Simulation summary

An ultrathin sheet of Ge2MoO6Si was studied in MACE-MPA-0 (machine-learned potential) (remark: doubtful: the cell and its end members may not have kept one structure), where its alloy formation energy referenced to the corresponding GeMoO3 and GeSiO3 sheets equals 42.87 meV per atom.